Calculated properties

| Formula | Symmetry | Case | Theory | Remark | Surface energy [J/m²] |
|---|---|---|---|---|---|
| LiSiB6 | Imma, #74 | (110) surface | r²SCAN | may be polar | 2.3 |
| AgCu2VO4 | C2/c | (11-1) surface | r²SCAN | - | 0.4 |